CdRh2O4(001) slab (Pnma, orthorhombic) / r2SCAN / E_vac − E_VBM 5.01 eV
ZnB4O7 (Cmcm), (110) surface / r2SCAN / surface energy per unit area 0.63 J/m2
Ge3Se2S (C2/m, monoclinic) / HSE06 / calculated minimum direct energy gap 0.16 eV / calculated Eg^SOC 0.13 eV
Zr2NiP(012) slab (P21/m, monoclinic) / RPBE / Ead of N using RPBE -1.71 eV / Ead of O using RPBE -2.14 eV / nitrogen adsorption energy minus oxygen adsorption energy calculated with the RPBE functional 0.43 eV
Y2Ru (Pnma), (001) surface / r2SCAN / Ead (intact CH4, r2SCAN) -0.15 eV
rock-salt hafnium(III) nitride (Fm-3m, cubic) / PBEsol / surface energy γ of the lowest-energy face in its most stable termination 1.66 J/m2 / work function ϕ of the energetically favoured termination of the easiest-to-form crystal face 2.33 eV
YPd4P2 (P42/mnm, tetragonal) / r2SCAN / density 8.57 g/cc / decomposition energy (negative if stable) 46 meV atom⁻¹ / cohesive energy (E_coh) 4.77 eV per atom / Fermi-level density of states 0.63 per eV per atom
Li2HfN2 (P-3m1, trigonal) / HSE06 / calculated minimum direct energy gap 3.87 eV / calculated Eg^SOC 2.89 eV